Simulation summary

orthorhombic CaAg (Cmcm) by r2SCAN (remark: without LO-TO splitting) → highest optical phonon frequency at Γ 177 cm-1
IrIn6 (P4/mmm), at 4 GPa by r2SCAN (remark: without LO-TO splitting) → highest optical phonon frequency at Γ 176 cm-1
rhombohedral BaPdZnIn (R3m) by PET-MAD-S 1.6 (machine-learned potential) (remark: without LO-TO splitting) → highest optical phonon frequency at Γ 169 cm-1
tetragonal Ti2CuIn (P4/mmm) by PBEsol (remark: without LO-TO splitting) → highest optical phonon frequency at Γ 293 cm-1
cubic PtRuAl2 (Fm-3m) by PBEsol (remark: without LO-TO splitting) → highest optical phonon frequency at Γ 334 cm-1
Ba2CrNbSO5 (I4mm) by PBEsol (remark: not the ground state; without LO-TO splitting) → highest optical phonon frequency at Γ 672 cm-1
InSn (P4/mmm), at 3 GPa by HSE06 (remark: without LO-TO splitting) → highest optical phonon frequency at Γ 97 cm-1
tetragonal CaMgSn (P4/nmm) by r2SCAN (remark: without LO-TO splitting) → highest optical phonon frequency at Γ 266 cm-1
CsBrF2 (R-3m) by r2SCAN (remark: without LO-TO splitting) → highest optical phonon frequency at Γ 449 cm-1
tetragonal BaZnTiSe4 (P4/nbm) by SevenNet-0 (machine-learned potential) (remark: without LO-TO splitting) → highest optical phonon frequency at Γ 316 cm-1
tetragonal AuFe2Zn (P4/mmm) by optB88-vdW (remark: without LO-TO splitting) → highest optical phonon frequency at Γ 255 cm-1
anti-ThCr2Si2-type Er2BiO2 by SevenNet-0 (machine-learned potential) (remark: without LO-TO splitting) → highest optical phonon frequency at Γ 412 cm-1